DFT results

[rev-vdW-DF2 on r2SCAN+rVV10 geometries] amorphous GeSe, one H2O molecule, at one cell's bottleneck, centred 2.62 Å from the nearest atom of the undisturbed glass, closest contact H to Se 2.33 Å (remark: not checked against measurements; a learned potential made the glass): permeation barrier (highest point on the lowest-barrier path through the glass, relative to the free gas) = 0.09 eV, diffusion energy barrier ΔE_diff (top of the easiest pathway through the glass, with the lowest-energy site as zero) = 0.69 eV